PET-OMat-S+D3(BJ) (machine-learned potential) predicts that Hg3Cd4S6Se (R3m, no. 160) has a frequency of the lowest Γ-point optical mode (negative values denote imaginary frequencies) of 16.01 cm-1. GGA-PBEsol gives Rh3Li2NaSe6 (R-3, no. 148) a frequency of the lowest Γ-point optical mode (negative values denote imaginary frequencies) of 94.18 cm-1.